PBE0-D3(BJ)//ωB97X-D3(BJ) gives gaseous AlCl3(SMe2) (name: trichloro(dimethyl sulfide)aluminium) (remark: not checked against measurements) a vertical ionization energy of 10.24 eV, an adiabatic ionization energy (the cation is in loosely held pieces) of 9.35 eV, an adiabatic electron affinity (the anion is in loosely held pieces) of 1.07 eV and an anion vertical detachment energy (the anion is in loosely held pieces) of 4.77 eV.
B2GP-PLYP-D3(BJ)//ωB97X-D3(BJ) predicts that gaseous cyclohexanone has a vertical ionization energy of 9.31 eV and an adiabatic ionization energy of 9.10 eV.
r²SCAN-D4//ωB97X-D3(BJ) predicts that gaseous OF (name: oxygen monofluoride) (remark: not checked against measurements) has a vertical ionization energy of 12.75 eV, a vertical electron affinity of 1.53 eV and an anion vertical detachment energy of 2.29 eV.
PBE0-D3(BJ)//ωB97X-D3(BJ) gives gaseous Mg(NCO)2 (name: bis(isocyanato)magnesium) (remark: not checked against measurements) a vertical ionization energy of 10.16 eV, an adiabatic ionization energy of 10.22 eV, a vertical electron affinity of 0.62 eV, an adiabatic electron affinity of 1.36 eV and an anion vertical detachment energy of 2.23 eV.
r²SCAN-D4//ωB97X-D3(BJ) gives gaseous InF(OH) (name: fluoro(hydroxo)indium) (remark: not checked against measurements) a vertical ionization energy of 9.34 eV, an adiabatic ionization energy of 8.42 eV, a vertical electron affinity of 2.16 eV, an adiabatic electron affinity of 2.66 eV and an anion vertical detachment energy of 2.96 eV.
PBE0-D3(BJ)//ωB97X-D3(BJ) predicts that gaseous PdCp (name: (cyclopentadienyl)palladium) (remark: not checked against measurements; a structure keeps a stray imaginary mode) has a vertical ionization energy of 6.85 eV, an adiabatic ionization energy of 6.83 eV, a vertical electron affinity of 0.80 eV and an adiabatic electron affinity (the anion is rearranged) of 1.29 eV.
PBE0-D3(BJ)//ωB97X-D3(BJ) predicts that gaseous IrH(CO)3 (name: tricarbonylhydridoiridium) (remark: not checked against measurements) has a vertical ionization energy of 8.67 eV, an adiabatic ionization energy of 8.60 eV, a vertical electron affinity of 1.30 eV, an adiabatic electron affinity of 1.51 eV and an anion vertical detachment energy of 1.57 eV.
ωB97M-V//ωB97X-D3(BJ) predicts that gaseous GaMe(OAc) (name: (acetato)(methyl)gallium) (remark: not checked against measurements) has a vertical ionization energy of 7.59 eV, an adiabatic ionization energy of 6.31 eV, a vertical electron affinity of 0.87 eV, an adiabatic electron affinity of 1.53 eV and an anion vertical detachment energy of 2.13 eV.